GGA-PBEsol gives Sr3MoO6 (space group P21/c, monoclinic) an energy of formation of -2.74 eV/atom.